According to HSE06, H_i near the SiO2/4H-SiC(0001) and (000-1) interfaces (structure model 3) (1.4 Å into the amorphous SiO2 from interface 1, the Si face, (0001), of 4H-SiC against SiO2, bonded to 1 C at charge +1, bonded to 1 C at charge -1) (remark: one site in one model) has a M_tot (spin) for charge state -1 of 0.00 μB, a distance from the H atom to its nearest bonded neighbor, C, in the -1 charge state of 1.077 Å and an intrinsic atomic orbital (IAO) partial charge of H in charge state -1 of 0.18 e.

According to HSE06, an O vacancy with 2 N in place of 2 O beside it near the interface of monoclinic HfO2(001) on amorphous SiO2 (0.2 Å into the monoclinic HfO2 from interface 1) (remark: one site in one model; involves a charge at which two N have bonded as N2 or its anion; the defect moves or rebonds away from this site) has a M_tot (spin) for charge state +5 of 1 μB and a peak single-atom spin from Hirshfeld population analysis, on N, in the +5 charge state of 0.42 μB.